As measured, Sn3O4 (phase not stated) has a band gap of 2.9 eV (approximate value). We ran DD-RSH-CAM on orthorhombic tritin tetraoxide (Pbam) and found that its computed widest gap near the Fermi level is 2.449 eV and its computed gap between filled and empty levels is 2.449 eV.